| Compound | Case | Theory | Remark | Result |
|---|---|---|---|---|
| non-crystalline In–Ga–Zn oxide with [In]:[Ga]:[Zn] = 1:3:6 | Zn atom (bonded to 5 O at 1.98 to 2.19 Å), sample 5, generated by quenching, no defect introduced | r2SCAN with semicore states | such values missed their lab check; a learned potential made the glass | C_Q(⁶⁷Zn) 9.3 MHz |
| gaseous butanol (BuOH) | C atom (bonded to 2 H and 2 C; C-C 1.51 to 1.52 Å), single molecule in vacuum | CCSD(T) with a fixed core hole on r2SCAN+rVV10 geometries | - | E_B(C 1s) − E_B(C 1s of C bonded to 4 H in gas-phase CH₄) -0.37 eV |
| ZnTe (F-43m) with Sb on 6.25% of the Te sites (1.1×10²¹ cm⁻³) | periodic array of neutral dopants, at the undoped r2SCAN+rVV10 lattice, no spin-orbit coupling | TASK on r2SCAN geometries | not checked against measurements | Sb p level center in the VB relative to the VBM -0.64 eV; bottom of the Sb p level in the valence band (above the valence band edge) -0.93 eV; top of the Sb p level in the valence band above the valence band edge -0.33 eV; occupation of the Sb p level in the valence band 100 %; share on Sb of the Sb p level in the valence band 31 % |
| (101) face of α-cristobalite (SiO₂) bearing 4.9 single silanols (≡Si–OH) per square nanometre | reaction Ga-O-H* + AlMe3 → Ga-O-AlMe2* + CH4 (next cycle's ligand exchange; following O-H* + GaMe3 → O-GaMe2* + CH4 and then O-GaMe2* + H2O → O-GaMe(OH)* + CH4 and then O-GaMe(OH)* + H2O → O-Ga(OH)2* + CH4; the grafted Ga is bonded to one O and one OH of the surface), 1.63 nm² surface cell | transition-state theory on rev-vdW-DF2//r2SCAN+rVV10 | r2SCAN+rVV10 missed its lab check on barriers; the starting surface has a lower form | base-10 logarithm of the forward reaction rate (s⁻¹ per vacant site) for the gaseous reactant at 1 Torr and 300 °C 4.4; base-10 logarithm of the forward reaction rate (s⁻¹ per vacant site) for the gaseous reactant at 1 Torr and 400 °C 3.7; log10 surface reaction rate constant (s⁻¹, from the adsorbed state, 100 °C) 4.3; log10 surface reaction rate constant (s⁻¹, from the adsorbed state, 200 °C) 6.1; log10 surface reaction rate constant (s⁻¹, from the adsorbed state, 300 °C) 7.3; log10 surface reaction rate constant (s⁻¹, from the adsorbed state, 400 °C) 8.2 |